DFT results

| crystal | space group | case | method | remark | result |
|---|---|---|---|---|---|
| AuAgRhY₃Mg₃ | P6̄, No. 174 | - | PET-MAD-S 1.6 (machine-learned potential) | - | bulk modulus B 65 GPa |
| Pd₂ZrMg | P4/mmm, No. 123 | - | PET-MAD-S 1.6 (machine-learned potential) | - | VRH shear modulus G 24.93 GPa; VRH-averaged elastic modulus E 68.12 GPa; total energy with respect to the Fm3̄m structure -0.67 meV atom⁻¹; Voigt-Reuss-Hill Poisson ratio ν_VRH 0.366 |
| Ge₂TeSe₆ | C2/m, No. 12 | - | HSE06 | - | theoretical bandgap energy 0.0 eV |
| Mn₂PtSc₃ | P4/mmm, No. 123 | - | HSE06 | - | E_f -0.5 eV/atom |
| NbHfSr₂Se₆ | P4/mmm, No. 123 | - | optB86b-vdW | - | reflectance at 589 nm 36.35 %; refractive index at a wavelength of 589 nm 2.240; imaginary refractive index (589 nm) 1.892; refractive index at a wavelength of 193 nm 1.781; imaginary refractive index (193 nm) 1.583 |
| ordered ZnGa₀.₅Al₀.₅ | C2/m, No. 12 | (001) in-plane biaxial strain of +1.2% | r2SCAN | doubtful: the k-mesh, or the interpolation on it, may be too coarse | D(E) averaged from about 0.2 eV below to about 0.2 eV above EF 0.289 states/eV per atom; mean carrier speed at the Fermi energy 14.25 10⁵ m/s |
| MgHfNi4 | F-43m | -2.4% biaxial strain in the (001) plane | OFR2 | - | D(E) averaged from about 0.2 eV below to about 0.2 eV above EF 0.660 states/eV per atom; strain energy Es 12.31 meV atom⁻¹; mean in-plane stress σ∥ (positive = tensile) -6.538 GPa |
| Cu₂LaCaSi₄ | Amm2, No. 38 | - | HSE12 | - | average volume per atom 18 Å³/atom |
| C₄H₁₁NO₂Te | Pmn2₁, No. 31 | - | r²SCAN+D3(BJ) | - | E_f -0.2 eV/atom |
| Ru3Co2 | I4/mmm | +2.4% uniaxial strain along [001] | HSEsol | doubtful: the cells may be in different spin or electronic states, so their differences needn't come from the stated change | net magnetic moment μ 1.2 μB per atom |
| Fe2PtNi3 | R-3m | - | MACE-MPA-0 (machine-learned potential) | - | VRH shear modulus G 73.09 GPa; VRH-averaged elastic modulus E 195.0 GPa; c11 298.0 GPa; c12 149.5 GPa; c13 123.3 GPa; c33 373.7 GPa |
| NaCl-type ScSb | - | - | LDA | - | D(E) averaged from about 0.2 eV below to about 0.2 eV above EF 0.184 states/eV per atom; mean carrier speed at the Fermi energy 7.029 10⁵ m/s; VRH shear modulus G 40.70 GPa; VRH-averaged elastic modulus E 104.0 GPa; c11 186.2 GPa; c12 24.17 GPa |
| C₈H₄N₂S₂ | P2₁/c, No. 14 | - | rVV10 | - | directionally averaged hole effective mass (harmonic mean) 2.482 m₀ |
| InCuLa | P6₃/mmc, No. 194 | - | OFR2 | - | D(E) averaged from about 0.2 eV below to about 0.2 eV above EF 1.007 states/eV per atom |
| Hg₂SnPb₂Te₅ | R3m, No. 160 | - | SevenNet-l3i5 (machine-learned potential) | without LO-TO splitting | highest optical phonon frequency at Γ 115 1/cm |
| L21 InPd₂Mn | - | (001) in-plane biaxial strain of +2% | LDA (VWN) | - | net magnetic moment μ 1.0 μB per atom |